Computed values

## Co5Al4Ge in P4/mmm
PBEsol+SOC results
density of states N(E) averaged over approximately E_F ± 0.2 eV: 0.545 states/eV per atom
maximum atom-resolved spin moment: 0.532 μB
maximum absolute m_orb over all atomic sites: 0.019 μB

## Pb4CdS3Se2 in I4mm, +2.25% biaxial strain in the (110) plane
MACE-MPA-0 (machine-learned potential) results
minimum optical phonon frequency ω_min at the Γ point (imaginary modes negative): -64.77 cm-1

## D019 Ir3Mo, +0.75% (0001) biaxial strain
HSE06 results
minimum optical phonon frequency ω_min at the Γ point (imaginary modes negative): 101.0 cm-1

## Ba-Eu-Ca-Mg compound BaEu5Ca2Mg4 in I4/mmm
PBEsol results
density of states N(E) averaged over approximately E_F ± 0.4 eV: 2.754 states/eV per atom
spin polarisation of the electronic states near the Fermi level: 66.15 %
G_VRH: 10.82 GPa
isotropic Young's modulus in the Voigt–Reuss–Hill (VRH) scheme: 27.41 GPa
max. Γ phonon freq. (computed cell): 178.6 cm-1
maximum atom-resolved spin moment: 7.004 μB

## Cu2NiO4Si in P2/m, uniaxial [001] strain of -1.6%
PBE0 results
computed bandgap: 3.87 eV

## AlAs2Ga5P4 in P3m1
WC results
mean atomic volume: 21.6 Å3/atom

## RuCoNiAl3 in P4mm
PBEsol results
C33: 336.1 GPa
C44: 127.3 GPa
isotropically averaged Drude plasma energy: 4.066 eV
Drude ħω_p (ab-plane component): 4.363 eV
direction-averaged ρλ: 15.60 10⁻¹⁶ Ω m²
ρλ perpendicular to the c-axis: 13.01 10⁻¹⁶ Ω m²

## ordered AgGe0.5Sn0.5 in P4/mmm
PBEsol results
mean atomic volume: 19.2 Å3/atom